Calculated properties

Formula; Symmetry; Theory; Result
hexagonal Hf₄Al₃; P6/mmm, No. 191; r²SCAN; "mean net atomic charge of Hf from Bader analysis 0.57 e; mean net atomic charge of Al from Bader analysis -0.76 e"
tetragonal Mo₄SiB; P4/mcc, No. 124; r²SCAN; "average volume of molybdenum atoms by Bader partitioning 14.3 Å3; average volume of silicon atoms by Bader partitioning 12.9 Å3; average volume of boron atoms by Bader partitioning 9.4 Å3"
MnBe12; I4/mmm; r²SCAN; calculated bandgap 0.0 eV
Y2Ru2Sn; C2/c; r²SCAN; electronic DOS at the Fermi energy 0.28 per eV per atom
C8H2CdCl2O4; P21/c; HSE06; calculated bandgap 3.9 eV
hexagonal LaZnSn; P6̄m2, No. 187; r²SCAN; "reflectance at 450 nm 46 %; reflectance at 550 nm 45 %; reflectance at 633 nm 47 %; reflectance at 650 nm 49 %"
orthorhombic CsLiNpO₃; Cmcm, No. 63; r²SCAN; "first-neighbor distance r(Li–O) 1.91 angstrom; first-neighbor distance r(Np–O) 2.26 angstrom; first-neighbor distance r(Cs–O) 3.23 angstrom"
cubic BaNbO₃; -; r²SCAN; bulk modulus 185 GPa
triclinic BaCrP₂O₇; P1̄, No. 2; r²SCAN+U shifted to the HSE06 gap; "direct absorption edge (α = 1 μm⁻¹) 4.75 eV; calculated absorption onset energy minus bandgap 0.08 eV; direct absorption edge (α = 10 μm⁻¹) 7.60 eV; linear absorption coefficient (direct transitions, 589 nm) 0.00 per μm; maximum theoretical PV efficiency for a 0.5-micrometer-thick absorber (direct absorption only) 0.0 %"
Ba2Sr6Au; Fm-3m; r²SCAN; magnetization M 0.0 μB/atom
cubic Mg₂Zn₁₁; Pm3̄, No. 200; r²SCAN; "ħω_p (intraband, unscreened) 4.20 eV; ħω of the lowest plasmon 12.42 eV; quasi-static Q_LSPR (−ε1/ε2) at 633 nm 0.30; solar-weighted absorptance of an optically thick sample 26 %; T_lum (film thickness 10 nm) 6 %; mean imaginary part of the interband dielectric function from 800 to 2500 nm 70"
tetragonal SrCrCuAs₂; I4̄m2, No. 119; r²SCAN; "log-log slope of magnetic moment versus volume 0.43; hydrostatic bulk modulus 60.6 GPa"
tetragonal V₂FeNiIr₂Al₂; P4̄m2, No. 115; r²SCAN; "mean net atomic charge of V from Bader analysis 1.18 e; mean net atomic charge of Fe from Bader analysis -0.32 e; mean net atomic charge of Ni from Bader analysis -0.58 e; mean net atomic charge of Ir from Bader analysis -2.76 e; mean net atomic charge of Al from Bader analysis 2.03 e"
C3H9Li2NO7S; P-1; HSE06; "calculated minimum direct band gap 7.24 eV; calculated Eg^SOC 7.20 eV"
orthorhombic MgNiRh; Imma, No. 74; r²SCAN; V/N 14 Å^3/atom
ScFe4B2; Cmmm; r²SCAN; electronic DOS at the Fermi energy 0.50 per eV per atom